Calculations on Fe1 Pd6 Y1 (P4/mmm, no. 123) with r²SCAN yield an interband ε2 (0.5 eV) of 39, an interband ε2 (0.75 eV) of 39, an interband ε2 (1 eV) of 38, an interband ε2 (1.25 eV) of 39, an interband ε2 (1.5 eV) of 28 and an interband ε2 (2 eV) of 18.